First-principles data

compound  space group  functional  crystal density [g/cm3]  decomposition energy (negative if stable) [meV per atom]  cohesive energy [eV/atom]  measured
YBiO4  P2/c  r2SCAN  7.61  -7  5.14  -
Ag2In2SiSe6  Cc  r²SCAN+rVV10  5.58  -19  3.49  density 5.5941 g/cm³ (monoclinic, calculated from X-ray cell)